First-principles data

1. interstitial N at the coincidence interface of tetragonal MoSi2(110) with N-terminated WC-type TaN(0001), Γ = 1/0.71 atoms/nm², 4:9 interface supercell, twisted by 0.1°, TaN lattice strained 2.8% and 2.5%: r2SCAN meta-GGA (remark: not checked against measurements; an idealized interface, with no sites tried inside the TaN; the fracture surfaces are metastable; the host has moments that may be an artifact) free-surface segregation energy from an interstitial site in bulk MoSi2 (negative if bound) (solute on the MoSi2 fracture surface) -4.15 eV